Formula  System  Functional  Remark  Result
In2O3 in non-crystalline form  reaction In-O + H2 → In-H + H-O of one molecule with one In-O bond, reaction product at a typical 2.24 Å bond, attacked In 6-fold coordinated by O, leaving O bound to 4 In at 97°, 99° and 111° to the bond  r²SCAN+rVV10  a learned potential made the glass; other bonds change too; reducing the cations instead may be far more favourable  q_Bader(attacked In) 1.80 e; Bader charge on the leaving O atom -1.32 e; net atomic charge of the molecule's attacking H from Bader analysis -0.36 e; AIM charge on the hydrogen atom being transferred 0.61 e
InGaZnO4 in non-crystalline form  reaction In-O + HCl → In-Cl + H-O of one molecule with one In-O bond, at one 2.09 Å bond picked for a low transition state and for a low product, with the attacked In bonded to 5 O, and the leaving O to 1 Zn and 2 In at angles of 93° and 132° to the bond, before the molecule comes  r²SCAN+rVV10  a learned potential made the glass  q_Bader(attacked In) 1.92 e; Bader charge on the leaving O atom -1.24 e